We ran r2SCAN+rVV10 on the reaction MoOCl3* + H2 → MoHOCl2* + HCl on TiN(111) with a complete layer of O on the next layer's N sites and H on every third O, carrying the product of O-H* + MoOCl4 → O-MoOCl3* + HCl (0.93 nm² cell) (remark: the precursor's own reaction is doubtful; the reference surface relaxed to a lower form) and found that its length of the new Mo-H bond in the product is 1.70 Å. When the reaction MoCp2H2 → MoH(C5H5)2* + H* (MoCp2H2 = bis(cyclopentadienyl)dihydridomolybdenum) at a full inhibitor layer of aniline (bound by aniline → C6H6N* + ½ H2; 2.7 per nm²) on bare W(110) (1.48 nm² cell) is calculated with optB88-vdW//r2SCAN+rVV10 (remark: not checked against measurements; a spectator ligand has slipped on or left its metal; other bonds change too; the inhibitors move aside, over an unknown barrier), the reaction energy (from the separated reactants to the adsorbed products) is 0.43 eV. When the reaction Ru(EtCp)2 → C14H17Ru* + H* (by C-H scission; Ru(EtCp)2 = bis(ethylcyclopentadienyl)ruthenium) at a full inhibitor layer of aniline (bound by aniline → C6H6N* + H*; 2.7 per nm²) on bare NiSi(010), in the setting Pnma, whose b is the shortest axis (1.13 nm² cell, gas at 10 Pa) is calculated with transition-state theory on rev-vdW-DF2//r2SCAN+rVV10 (remark: not checked against measurements; from a constrained structure, not a true saddle; the slab has a lower form; the top may be a constrained point on the way into the layer; with estimated vibrations), the log10 of the net rate per site in s⁻¹, ignoring competing reactions (150 °C) is -12.0, the log10 of the net rate per site in s⁻¹, ignoring competing reactions (250 °C) is -9.9 and the log10 of the net rate per site in s⁻¹, ignoring competing reactions (350 °C) is -8.5. We ran r2SCAN+rVV10 on trichloro(cyclopentadienyl)hafnium adsorbed on a full inhibitor layer of aniline (bound by aniline + OH* → C6H6N* + H2O; 4.2 per nm²), less one molecule per cell, on OH-terminated amorphous HfO2 (6.7 OH nm⁻²) (1.19 nm² cell) (remark: one patch of a glass that a learned potential made) and found that its shortest distance from the molecule's Cl to the surface's H is 2.50 Å, its height of the precursor's Hf above the undisturbed layer's top heavy atom is 0.1 Å and its net Bader charge of the adsorbed molecule is 0.01 e.